Calculated properties

Calculations on Cu3PTe4 [I-42m] with r2SCAN+rVV10 yield a net moment of 0.0 μB/atom. With HSEsol, we obtain for ordered BeTe0.8Se0.2 [I-4] a net moment of 0.0 μB/atom. With r2SCAN, we obtain for the Ir4SiTe7 (12-32) surface [R3] a surface energy of 0.7 J/m2. Calculations on Hf2TaW2C5 [P3m1] with r2SCAN yield an energy of formation of -0.6 eV/atom.